Computed values

1. amorphous InGaZnO₄ cooled from the melt at 270 K/ps, O atom (bonded to 1 In and 2 Ga; 2.79 Å from the defect) at an O vacancy holding two H (charge +2; as one H on metal and a hydroxyl; the missing O was bonded to 2 Ga and 1 Zn; nearest metals Ga at 1.8 Å, Zn at 1.9 Å, Ga at 2.4 Å, In at 2.8 Å and Zn at 3.6 Å): r2SCAN (remark: such values missed their lab check; a learned potential made the glass; includes a lasting rearrangement of the glass) NQCC C_Q for ¹⁷O -3.89 MHz, EFG asymmetry parameter η 0.86